DFT results

Crystal; System; Theory; Remark; Activation barrier from the adsorbed reactant [eV]
the reaction RhO(CH2CHCHCH2)* → RhO* + CH2CHCHCH2* on Rh(100); -; RPBE//rev-vdW-DF2; -; 0.52
reaction Ru(cymene)(chd)* → Ru(cyclo[CH2CHCHCHCHCH])(cymene)* + H* on Ru(10-15) precovered with 5.9 CO per nm²; 1.69 nm² cell, chd: 1,3-cyclohexadiene, cymene: p-cymene; rev-vdW-DF2; "this method missed its lab check on clean surfaces' barriers; an adsorbate's ring lies on the surface, and has nearly left its metal; the barrier may be too high, as the path starts above the reactants' lowest state"; 0.37